Calculations on an In atom (bonded to 4 O; to 5 O without the defect; 3.89 Å from the defect) at interstitial H (charge -1; as a hydroxyl; nearest metals In at 2.6 Å, In at 2.6 Å, In at 2.9 Å, In at 3.2 Å and In at 3.5 Å) in amorphous In-Ga oxide (In:Ga = 3:1) with HSE06 on r2SCAN geometries (remark: such values missed their lab check, which had only other elements; a learned potential made the glass; metals trap two of the electrons, and in HSE06 such forms are almost never as stable as charge +1) yield an indium-115 quadrupolar coupling C_Q of -284 MHz.
Calculations on CH3OH* dissociation into CH3* and OH* on Ru(0001) with 2.9 preadsorbed CH2CHCH2 per nm² (1.02 nm² of surface per periodic cell) with r2SCAN+rVV10//rev-vdW-DF2 (remark: the same calculation in rev-vdW-DF2 missed its lab check on clean surfaces' barriers; the program warned about an electronic state; a lower path, on which other bonds change too, may exist; it binds differently on the clean surface) yield a transition-state destabilisation relative to the clean surface, both energies referenced to the gas (positive = less stable) of 0.00 eV.
Calculations on B on C's site next to a vacancy of C in 3C-SiC [F-43m] (3C polytype, charge 0, spin 1/2, about Cs symmetry, nucleus: Si with 3 C at 1.86 to 1.91 Å, 3.19 Å from the atom with the most spin, mean of 2 alike) with r2SCAN on HSE06 geometries yield a N↑ − N↓ in the atom's Voronoi cell of 0.148 electrons.
With ωB97M-V/SMD//B3LYP-D4, we obtain for Si–O bond cleavage in Si(OSiH3)2F-OSiH3 (a cluster model of SiO2) by aqueous NH2OH attacking through its O atom (plus 3 explicit H2O, etchant conc. 1 M, proceeding associatively) (remark: this method missed its lab check; the change with temperature is unreliable) an effective activation Gibbs energy at 80 °C (maximum rise above the lowest preceding minimum, reactants included) of 84.5 kJ/mol and a log10 of the reaction rate per bond in 1/s from the Eyring equation at 80 °C with 1 M etchant of 0.4.
With DD-r2SCAN, we obtain for a nearest-neighbor F_O–V_O pair in wurtzite BeO [P6_3mc, no. 186] (lowest-energy structure taken separately for each charge) (remark: not checked against measurements) a V_rel (q = +1, EF = VBM) of 0.1 Å3, a charge-state +1 relaxation volume, Fermi level pinned to the conduction band edge of 8.3 Å3, a strain derivative of the defect formation energy, dE_f/dε, for biaxial tension in the (001) plane, q = +1, EF at the VBM of 68 meV/%, a rate of change of the formation energy with uniaxial-stress tensile strain along [100], q = +1, Fermi energy at the valence band edge, lowest value over orientations of 18 meV/% and a maximum strain derivative of the defect formation energy over orientations, uniaxial tension along [100], charge state +1, Fermi level at the VBM of 29 meV/%.
With ωB97M-V/SMD//B3LYP-D4 with no outer waters, we obtain for [Cu(C5H7O2)2(H2O)2](aq) (octahedral, doublet, ligand bound by 4 carbonyl O; ligand, in any protonation state: acetylacetonate) a HOMO level of -8.664 eV, a LUMO level (possibly a diffuse orbital) of 0.173 eV, a solvation energy from a continuum solvent model of -82.4 kJ/mol and an electric dipole moment of 0.39 D.
Calculations on Ta_i in corundum (Al2O3) (charge -1, spin 1, about C1 symmetry, nucleus: Al with 3 O at 1.78 to 1.90 Å, 2.61 Å from the atom with the most spin) with r2SCAN on HSE06 geometries (remark: this charge is never the stable one; the ground state is unsure; the isotropic part lacks core polarization) yield an isotropic ²⁷Al HFCC of 50.6 MHz and a ²⁷Al anisotropic hyperfine constant b (A∥ = a + 2b) of 6.89 MHz.
With r2SCAN+rVV10//rev-vdW-DF2, we obtain for the reaction Al(CH3)* → Al* + CH3* on Al/Ru-terminated RuAl(110) (remark: this method puts whole depositions too far uphill; the slab's lower magnetic state isn't used) a reaction energy for separately adsorbed reactants and products of 0.33 eV.
With HSE06 hybrid DFT, we obtain for a Si atom (bonded to 1 H at 1.60 Å and 3 Si at 2.34 Å; bonded to the added H; 8.1 Å into the Si from the interface) at interstitial H (charge +1; 7.0 Å into the Si from the interface) in a stack of SiO2/Si(001) (remark: one small model of the interface) an IAO-derived net atomic charge q(Si) in the ground state of 0.23 e.
With r2SCAN+rVV10, we obtain for initially bare rutile GeO2(110), after replacing 1.9 O per nm² by S (simulation cell with a 1.07 nm² cross-section parallel to the surface) (remark: from a provisional projection; sensitive to the slab's thickness) an initial-state average ICOHP of the back bonds to O left unbroken, for surface Ge that gains 1 added S neighbours of -5.20 eV and a final-state average ICOHP of the unbroken back bonds to O of surface Ge atoms having 1 added S neighbours of -5.10 eV.
Calculations on H3PO4-induced splitting of Hf(OH)3-OHf(OH)3 (HfO2 model cluster) at its Hf–O bond under aqueous conditions (with 4 extra explicit water molecules and 1 M etchant, route where the new group first attaches to the metal) with ωB97M-V/C-PCM//B3LYP-D4 (remark: this method missed its lab check; includes the metal's uptake of water; the metal may hold too few waters; forms with a further bridge, which can be much lower, were left out) yield a relative Gibbs energy of the pre-reactive complex (25 °C, separated reactants as zero) of -191.9 kJ/mol, a Gibbs free energy of the first transition state (Hf-O bond formation) relative to the separated reactants at 25 °C of -137.4 kJ/mol, a free energy of intermediate 1 (bond not yet cleaved, new ligand other than water bound to the metal) at 25 °C with respect to the separated reactants of -199.7 kJ/mol, a G(INT2) − G(separated reactants) at 25 °C (bond intact, new non-aqua ligand on the metal) of -140.1 kJ/mol, a relative Gibbs energy of TS3 (Hf-O scission, 25 °C, separated reactants = 0) of -141.0 kJ/mol and a Gibbs energy ΔG of the post-reactive complex relative to the reactants at infinite separation (25 °C) of -181.9 kJ/mol.
With r2SCAN+rVV10//rev-vdW-DF2, we obtain for the reaction SiH3Cl* → SiH3* + Cl* on Ru/Si-terminated CsCl-type RuSi(110) precovered with 13.4 O per nm² (0.97 nm² cell) (remark: the same calculation in rev-vdW-DF2 missed its lab check on clean surfaces' barriers; the layer has a lower arrangement that the search missed; the barrier may be too high, as the path starts above the reactants' lowest state; the surface itself rearranges; counts from the reactant's rearranged layer; the top may be too high, as its layer is in a higher form than the reactant's; may include a further rebuilding of the surface) a transition-state energy referenced to the vapor-phase reactant of 2.06 eV.
With HSE06 hybrid DFT, we obtain for an As-vacancy defect near the interface of pseudomorphically strained In0.5Ga0.5P on GaAs(001) (2.1 Å into the GaAs from interface 1, site bonded to 4 Ga) (remark: one site in one model; the defect moves or rebonds away from this site; not converged with the cell's size; this method missed its lab check) an Et − Ev (-1/-3), GaAs of 1.03 eV, an Ec − E(-1/-3), GaAs of 0.21 eV, an Et − Ev (-1/-3), In0.5Ga0.5P of 1.39 eV and an Ec − E(-1/-3), In0.5Ga0.5P of 0.37 eV.
With HISS, we obtain for Si substituting for Ga near the pseudomorphic Al0.25Ga0.75N/GaN(0001) interface (4.2 Å into the Al0.25Ga0.75N from interface 1, the Ga face, (0001), of GaN against Al0.25Ga0.75N) (remark: one site in one model; shallow levels aren't counted) a charge state stable throughout the band gap of GaN of 1 e.
With LAK ΔSCF on r2SCAN geometries, we obtain for a Zn atom (with a share of the trapped electrons; neighbours O at 1.97, 1.97 and 2.03 Å; nearest metal Zn at 2.77 Å; 1.75 Å from the defect) at an O vacancy with one H 2.3 Å away (charge -1; as H on metal; the missing O was bonded to 1 In and 3 Zn; the metals nearest to the vacant site are In at 1.5 Å, Zn at 1.7 Å, Zn at 1.9 Å, Zn at 2.4 Å and Zn at 3.4 Å) in amorphous ternary oxide containing indium and zinc in a mole ratio of 1 to 1 (remark: not checked against measurements; a learned potential made the glass; it may ionize in a larger cell; metals trap two of the electrons, and in HSE06 such forms are almost never as stable as charge +1; without the cell's charged background, about 0.2 eV higher per unit of positive charge) a Zn 2p core-level shift (CLS) from the mean Zn binding energy in the pristine film of -0.16 eV.
Calculations on interstitial hydrogen in amorphous indium gallium tin oxide (In:Ga:Sn = 4:1:1) (model 3 (155 atoms/cell)) with HSE06 hybrid DFT (remark: a learned potential made the glass; the activation energy is too high, to judge by measurements on In-Ga-Zn oxides; the highest saddle's energy is only estimated) yield a macroscopic migration barrier, highest saddle on the easiest long-range path minus deepest-site energy, q = +1 of 1.31 eV.
With PBEsol on HSE06 geometries, we obtain for a nearest-neighbor Hf_Al–O_N pair in AlN (charge -1, spin 1/2, about Cs symmetry, nucleus: Al with 4 N at 1.88 to 1.89 Å, 5.32 Å from the atom with the most spin, mean of 2 alike) (remark: the isotropic part lacks core polarization) an isotropic ²⁷Al HFCC of 19.9 MHz and a ²⁷Al anisotropic hyperfine constant b (A∥ = a + 2b) of 1.23 MHz.
Calculations on one Kr atom in amorphous Nb2O5 (at one cell's lowest site, centred 2.72 Å from the nearest atom of the undisturbed glass, closest contact Kr to O 2.92 Å) with r2SCAN on r2SCAN+rVV10 geometries (remark: not checked against measurements; a learned potential made the glass) yield a binding energy of the dissolved species in the host (free gas as zero, negative if bound) of 0.68 eV.
With rev-vdW-DF2//r2SCAN+rVV10, we obtain for the reaction Cl(g) → Cl(surface) on initially bare Ta(110), after adsorbing 1.1 Cl per nm² (0.92 nm² cell) (remark: r2SCAN+rVV10 missed its lab check) an average reaction energy from zero to this coverage of -4.77 eV.
Calculations on Br bound to the Sc vacancy in Al3Sc [Pm-3m, no. 221] (nearest neighbors of Br: 12 Al) with r2SCAN meta-GGA (remark: rough, from a coarse k-mesh) yield a V_rel of 10.2 Å3.
Calculations on a nearest-neighbor C_O–Nb_Zr pair in m-ZrO2 (charge -2, spin 1/2, on the O site with 4 Zr at a mean 2.21 Å, about C1 symmetry, nucleus: O with 2 Zr at 2.03 to 2.12 Å and 1 Nb at 2.11 Å, 2.11 Å from the atom with the most spin) with r2SCAN on HSE06 geometries (remark: in a test radical the isotropic part was over 25% off the all-electron value) yield an isotropic ¹⁷O hyperfine constant A_iso of 0.64 MHz and an axial component of the ¹⁷O hyperfine tensor, (A∥ − A_iso)/2 of -1.47 MHz.
Calculations on [1-100] symmetric tilt grain boundary with (22-43) boundary plane in hcp Zr with r2SCAN meta-GGA (remark: not checked against measurements) yield a bulk W_sep on the GB planes of 3.71 J/m².
Calculations on an In atom (bonded to 6 O; 2.81 Å from the defect) at an O vacancy holding two H (charge 0; as two H on metals; the missing O was bonded to 4 In; nearest metals In at 1.9 Å, In at 2.1 Å, In at 2.4 Å, In at 2.6 Å and In at 3.4 Å) in amorphous In-Zn oxide (In:Zn = 2:1) with HSE06 on r2SCAN geometries (remark: such values missed their lab check, which had only other elements; a learned potential made the glass) yield an indium-115 quadrupolar coupling C_Q of 142 MHz.
With HSE06 on r2SCAN geometries, we obtain for an O atom (bonded to 2 In and 1 Ga; 2.75 Å from the defect) at an O vacancy (charge 0; the missing O was bonded to 3 Ga; nearest metals Ga at 1.2 Å, Ga at 1.7 Å, Ga at 3.0 Å, Zn at 3.1 Å and Ga at 3.5 Å) in amorphous In-Ga-Zn oxide (In:Ga:Zn = 1:4:1) (remark: such values missed their lab check; a learned potential made the glass) a ¹⁷O NMR quadrupolar coupling parameter C_Q of 5.84 MHz.